Sr2Ag5In4 (space group Fmmm) by r2SCAN meta-GGA => electric field gradient V_zz at Sr 3.58 ×10²¹ V/m², electric field gradient asymmetry η at the strontium nucleus 0.43, magnitude of e²qQ/h at the Sr site 26.4 MHz, highest ν_NQR(Sr) 4.34 MHz, electric field gradient V_zz at In -11.5 ×10²¹ V/m², electric field gradient asymmetry η at the indium nucleus 0.23
PtSe2Br2 (space group C2/m) by r²SCAN+rVV10 => electric field gradient V_zz at Se 29.5 ×10²¹ V/m², electric field gradient asymmetry η at the selenium nucleus 0.50, electric field gradient V_zz at Br 58.9 ×10²¹ V/m², electric field gradient asymmetry η at the bromine nucleus 0.11, magnitude of e²qQ/h at the Br site 439 MHz, highest ν_NQR(Br) 220 MHz
VRhP (space group Pnma) by r2SCAN meta-GGA => electric field gradient V_zz at P 0.99 ×10²¹ V/m², electric field gradient asymmetry η at the phosphorus nucleus 0.95
ThRh4B4 (space group P42/nmc) by r2SCAN meta-GGA => electric field gradient V_zz at Th -19.0 ×10²¹ V/m², electric field gradient asymmetry η at the thorium nucleus 0.00, magnitude of e²qQ/h at the Th site 1427 MHz, highest ν_NQR(Th) 428 MHz, electric field gradient V_zz at Rh -3.55 ×10²¹ V/m², electric field gradient asymmetry η at the rhodium nucleus 0.18